Within revPBE+D3, yttrium monoaluminate [No. 62] is found to have a theoretical band gap of 5.75 eV.
Within hybrid DFT (HSE06), Pb3(B3O7)(NO3) [No. 62] is found to have a theoretical band gap of 4.57 eV.